Computed values

Task: estimate the TASK on r²SCAN geometries result for Si3Ge (P-4m2) doped with 1.9×10²⁰ cm⁻³ phosphorus (0.521% of the Si sites) (ordered alloy, neutral-dopant supercell, site adjacent to 4 Si atoms, cell held at the pristine r2SCAN lattice, -42m point symmetry at the site, spin-orbit coupling omitted) (remark: the same calculation in HSE06 missed its lab check; another form is close in energy, and other methods may prefer it).
Answer: Drude effective mass in the c direction of the dopant-free host with the same number of electrons in rigid bands 0.290 m_e and optical mass tensor component normal to c for undoped host bands rigidly filled to the same electron density 0.611 m_e

Task: estimate the HSE06 on r²SCAN geometries result for 1.4×10²¹ cm⁻³ Si-doped InAlP2 (P-4m2 host, Al-site dopant fraction 12.5%) (ordered alloy supercell, periodic charge-neutral doping, pristine r2SCAN lattice constants, SOC not included) (remark: this method missed its lab check).
Answer: Drude effective mass in the c direction of the dopant-free host with the same number of electrons in rigid bands 0.365 m_e and optical mass tensor component normal to c for undoped host bands rigidly filled to the same electron density 0.487 m_e

Q: What does TASK on r²SCAN+rVV10 geometries give for γ-InSe (R3m) with 3.12 % of the In atoms substituted by Cd, i.e. 5.3×10²⁰ Cd per cm³ (bulk layered material, dopants in the neutral charge state, periodically repeated, on the site beside 3 Se and 1 In below the midplane of its layer (along z), pristine-host r2SCAN+rVV10 cell, 3m point symmetry, without SOC) (remark: the same calculation in HSE06 missed its lab check; another form is close in energy, and other methods may prefer it)?
A: The conductivity effective mass along c for the undoped host with rigid bands at the same hole concentration is 0.273 m_e and the optical effective mass perpendicular to the c axis of the undoped host in the rigid-band approximation at the same hole concentration is 1.32 m_e.

Task: estimate the r²SCAN on r²SCAN+rVV10 geometries result for 2H-WSe2 (P63/mmc) with Br on 2.08% of the Se sites (6.7×10²⁰ cm⁻³) (bulk layered crystal, periodic array of neutral dopants, at the undoped r2SCAN+rVV10 lattice, no spin-orbit coupling) (remark: the same calculation in HSE06 missed its lab check).
Answer: Drude effective mass in the c direction of the dopant-free host with the same number of electrons in rigid bands 0.534 m_e and optical mass tensor component normal to c for undoped host bands rigidly filled to the same electron density 0.593 m_e

Q: What does TASK on r²SCAN geometries give for zinc-doped InAlP2 (P-4m2) containing 6.8×10²⁰ cm⁻³ of substitutional Zn_Al (6.25% of that sublattice) (ordered alloy supercell, periodic charge-neutral doping, pristine r2SCAN lattice constants, SOC not included) (remark: the same calculation in HSE06 missed its lab check)?
A: The conductivity effective mass along c for the undoped host with rigid bands at the same hole concentration is 0.723 m_e and the optical effective mass perpendicular to the c axis of the undoped host in the rigid-band approximation at the same hole concentration is 0.613 m_e.

Task: estimate the TASK on r²SCAN geometries result for thallium-doped Si3Ge (P-4m2) containing 3.8×10²⁰ cm⁻³ of substitutional Tl_Si (1.04% of that sublattice) (ordered (non-random) alloy, ordered array of neutral dopants, site adjacent to 2 Si and 2 Ge atoms, undoped-host r2SCAN cell, site point group C2v, SOC off) (remark: the same calculation in HSE06 missed its lab check; another form is close in energy, and other methods may prefer it).
Answer: conductivity effective mass along c for the undoped host with rigid bands at the same hole concentration 0.293 m_e and optical effective mass perpendicular to the c axis of the undoped host in the rigid-band approximation at the same hole concentration 0.296 m_e

Q: What does r²SCAN on r²SCAN+rVV10 geometries give for 2H-WSe2 (space group P63/mmc) with Cl replacing 1.56% of the Se atoms (5.0×10²⁰ cm⁻³) (layered bulk, neutral dopants in a periodic supercell, undoped r2SCAN+rVV10 lattice parameters, without SOC) (remark: the same calculation in HSE06 missed its lab check)?
A: The Drude effective mass in the c direction of the dopant-free host with the same number of electrons in rigid bands is 0.527 m_e and the optical mass tensor component normal to c for undoped host bands rigidly filled to the same electron density is 0.583 m_e.

Task: estimate the TASK on r²SCAN geometries result for InGaZnO4 (R3m) with Sc on 11.1% of the Zn sites (1.4×10²¹ cm⁻³) (crystal with Ga and Zn in separate layers, periodic array of neutral dopants, at the undoped r2SCAN lattice, no spin-orbit coupling) (remark: the same calculation in HSE06 missed its lab check).
Answer: Drude effective mass in the c direction of the dopant-free host with the same number of electrons in rigid bands 0.557 m_e and optical mass tensor component normal to c for undoped host bands rigidly filled to the same electron density 0.444 m_e

Task: estimate the LAK on r²SCAN+rVV10 geometries result for 2H-MoTe2 (space group P63/mmc) with V replacing 3.12% of the Mo atoms (4.1×10²⁰ cm⁻³) (layered bulk, neutral dopants in a periodic supercell, undoped r2SCAN+rVV10 lattice parameters, without SOC) (remark: the same calculation in HSE06 missed its lab check).
Answer: conductivity effective mass along c for the undoped host with rigid bands at the same hole concentration 1.81 m_e and optical effective mass perpendicular to the c axis of the undoped host in the rigid-band approximation at the same hole concentration 0.965 m_e

Task: estimate the HSE06 on r²SCAN geometries result for Zn2SnO4 (P4122) with Hf on 6.25% of the Zn sites (1.5×10²¹ cm⁻³) (periodic array of neutral dopants, site beside 6 O, at the undoped r2SCAN lattice, site symmetry 2, no spin-orbit coupling) (remark: this method missed its lab check; another form is close in energy, and other methods may prefer it).
Answer: Drude effective mass in the c direction of the dopant-free host with the same number of electrons in rigid bands 0.556 m_e and optical mass tensor component normal to c for undoped host bands rigidly filled to the same electron density 0.573 m_e

Task: estimate the HSE06 on r²SCAN geometries result for hexagonal InN (P63mc) in which Se substitutes for 2.78% of the N (dopant concentration 8.9×10²⁰ cm⁻³) (neutral dopants in a periodic supercell, undoped r2SCAN lattice parameters, without SOC) (remark: this method missed its lab check).
Answer: Drude effective mass in the c direction of the dopant-free host with the same number of electrons in rigid bands 0.361 m_e and optical mass tensor component normal to c for undoped host bands rigidly filled to the same electron density 0.396 m_e

Task: estimate the r²SCAN on r²SCAN+rVV10 geometries result for 2H-WSe2 (space group P63/mmc) with Br replacing 1.56% of the Se atoms (5.0×10²⁰ cm⁻³) (layered bulk, neutral dopants in a periodic supercell, undoped r2SCAN+rVV10 lattice parameters, without SOC) (remark: the same calculation in HSE06 missed its lab check).
Answer: Drude effective mass in the c direction of the dopant-free host with the same number of electrons in rigid bands 0.527 m_e and optical mass tensor component normal to c for undoped host bands rigidly filled to the same electron density 0.583 m_e

Task: estimate the r²SCAN on r²SCAN+rVV10 geometries result for 2H-WS2 (P63/mmc) with I on 6.25% of the S sites (2.3×10²¹ cm⁻³) (bulk layered crystal, periodic array of neutral dopants, at the undoped r2SCAN+rVV10 lattice, no spin-orbit coupling) (remark: the same calculation in HSE06 missed its lab check).
Answer: Drude effective mass in the c direction of the dopant-free host with the same number of electrons in rigid bands 0.756 m_e and optical mass tensor component normal to c for undoped host bands rigidly filled to the same electron density 0.600 m_e

Q: What does TASK on r²SCAN geometries give for I-doped InGaZnO4 (R3m, 2.78% of O sites substituted, 1.4×10²¹ cm⁻³) (Ga and Zn separated into different layers, periodic neutral dopants, 1Ga+3Zn neighbor site, undoped r2SCAN lattice parameters, w/o SOC) (remark: the same calculation in HSE06 missed its lab check)?
A: The Drude effective mass in the c direction of the dopant-free host with the same number of electrons in rigid bands is 0.557 m_e and the optical mass tensor component normal to c for undoped host bands rigidly filled to the same electron density is 0.444 m_e.

Q: What does TASK on r²SCAN+rVV10 geometries give for 2H-MoS2 (P63/mmc) with V on 3.12% of the Mo sites (5.8×10²⁰ cm⁻³) (bulk layered crystal, periodic array of neutral dopants, at the undoped r2SCAN+rVV10 lattice, no spin-orbit coupling) (remark: the same calculation in HSE06 missed its lab check)?
A: The conductivity effective mass along c for the undoped host with rigid bands at the same hole concentration is 1.05 m_e and the optical effective mass perpendicular to the c axis of the undoped host in the rigid-band approximation at the same hole concentration is 0.727 m_e.